According to HSE, a N_i^0 center in trigonal Nb2VCN2 (No. 156) (48-atom supercell, elemental reference states) (remark: doubtful: it includes the strain energy of another functional's geometry) has a formation energy of 3.17 eV.
According to PBEsol+D3(BJ)-ATM, a slab cut parallel to the (100) plane of Cd2HgTe3 (~14 Å thick ({11-20} of the parent hexagonal lattice), outermost Te replaced by Se) has an ionization potential of 5.40 eV.
According to GGA-PBEsol, a (010)-oriented surface of monoclinic BiTaO4 (bismuth orthotantalate) (No. 8) (5.9 Å thin film) has an electron affinity of 2.74 eV.
At the HSEsol+SOC level, a (110)-oriented surface of orthorhombic ordered Sr0.5Ca1.5Ge (No. 26) (8.5 Å thin film) shows a calculated smallest direct gap of 0.422 eV.
According to MS0, tetragonal Sc2Hf2Pd9Pt3 (No. 139) has a density of states within about 0.4 eV of the Fermi level of 0.489 states/eV per atom.
At the SCAN level, a v_Ir^0 center (13-fold site) in tetragonal TaIr3Al2 (No. 123) (24-atom supercell, elemental reference states) (remark: doubtful: it includes the strain energy of another functional's geometry) shows a formation energy of 3.18 eV.
At the HSE12 level, Ti4MoC4N (R-3m) shows a density of states within about 0.4 eV of the Fermi level of 0.230 states/eV per atom.
According to r²SCAN, a Zn_Ga center in tetragonal Mg4Au3Ga (No. 123) (1 of 4 replaced) has a substitution energy of -0.03 eV.
According to r²SCAN, a Mg_Pd center in cubic PdAl (No. 198) (25% Mg doping) has a lattice constant a of 4.955 Å, a mean distance from the doped site to its 13 nearest neighbours of 2.850 Å and a change in volume per atom of 5.696 %.
According to r²SCAN+rVV10, a Cu_Fe center (next to 8 Fe) in D03 Fe3Ga (1 of 24 replaced) has a substitution energy of 0.54 eV.
At the r²SCAN+D3(BJ) level, a nanosheet of rhombohedral PtSe2 (platinum(IV) selenide) (No. 166) (2-layer slab) shows an electron affinity of 4.54 eV.
At the PET-OMat-S (machine-learned potential) level, a Zr_Nb center in tetragonal TiNbCo4Al2 (No. 115) (1 of 4 replaced) shows a substitution energy of -0.40 eV.
At the mBEEF level, a C_S^0 center in trigonal Hf8C3N3S2 (No. 164) (48-atom supercell, elemental reference states) (remark: doubtful: it includes the strain energy of another functional's geometry) shows a formation energy of 2.02 eV.
According to DD-r²SCANH, monoclinic HgTlInPbBr4 (No. 8) has a calculated band gap of 2.37 eV.
According to OFR2, a (001)-oriented surface of monoclinic Pd4Cu3In2 (No. 12) (15.9 Å thin film) has a density of states within about 0.2 eV of the Fermi level of 0.338 states/eV per atom.
According to r²SCAN, a neutral In vacancy (site 3 of 6) in In2NP (Cm) (36-atom cell) (remark: doubtful: the result may have an error that comes from the set-up or the analysis) has a mean outward shift of the defect site's first shell of neighbours of 0.406 Å.
According to GGA-PBEsol, a (110)-oriented surface of tetragonal Nb2MoCo (No. 123) (8.9 Å thin film) has a net magnetic moment of 0.11 μB per atom.
According to HSE, a v_Ga^0 center in hexagonal LaRh3Ga2 (No. 191) (supercell of 36 atoms) has a density of states within about 0.4 eV of the Fermi level of 0.397 states/eV per atom.
According to HSE06+D3, a nanosheet of hexagonal ordered InSe0.5S0.5 (No. 186) (4-layer slab) has an electron affinity of 4.33 eV.
According to GGA-PBEsol, the (11-20) surface of LaNi2In (R-3m) (6.6 Å film) has a density of states within about 0.2 eV of the Fermi level of 0.710 states/eV per atom.
At the LDA level, a v_Pd^0 center in tetragonal Rh2PdSn (No. 139) (supercell of 32 atoms) shows a density of states within about 0.4 eV of the Fermi level of 1.086 states/eV per atom.
According to GGA-PBEsol, the (100) surface of TaGa2Al (I4/mmm) (7.6 Å film) has a work function of 4.37 eV.
At the GGA-PBEsol level, a (010)-oriented surface of orthorhombic W4Mo4Cr (No. 69) (18.7 Å thin film) shows a surface energy of 3.57 J/m².
At the HSE level, hexagonal ordered In1.5Al0.5O3 (No. 187) shows a formation energy of -1.91 eV per atom.
According to SevenNet-l3i5 (machine-learned potential), a (110)-oriented surface of tetragonal Sc5FeZn4 (No. 123) (9.1 Å thin film) has a surface energy of 0.80 J/m².
According to r²SCAN+SOC, monoclinic Zn10S2TeSe7 (No. 5) (intermediate pair) (remark: doubtful: it includes the strain energy of another functional's geometry) has an interaction energy of the pair (negative for attraction) of -0.022 eV.
At the r²SCAN level, B substituting for C in KC2N2I (C2/m) (1 in 8) shows a lattice constant a of 7.345 Å, a lattice constant b of 4.504 Å, a lattice constant c of 9.250 Å, a mean distance from the doped site to its nearest neighbour of 1.287 Å and a change in volume per atom of 1.132 %.
According to r²SCAN-L, A15 Nb3Pt (No. 223) has a density of states within about 0.4 eV of the Fermi level of 1.135 states/eV per atom.
At the GGA-PBEsol level, an In_Ge center in tetragonal YGeS (No. 139) (1 of 10 replaced) shows a substitution energy of 0.34 eV.
At the HISS+SOC level, the (100) surface of CaPt2Ga2 (P4/nmm) (4.1 Å film) shows a calculated band gap of 0.00 eV.
At the r²SCAN+D3(BJ) level, a Li_La^0 center in double perovskite LiLa2RuO6 (supercell of 40 atoms) (remark: not the ground state) shows a net spin moment of the cell of 10 μB and a largest spin moment on one atom of 1.621 μB.
At the SCAN+rVV10 level, Te substituting for S (site 2 of 3) in W2S3Se (P1) (1 in 18) shows a calculated widest gap near the Fermi level of 1.172 eV and a calculated gap between filled and empty levels of 1.172 eV.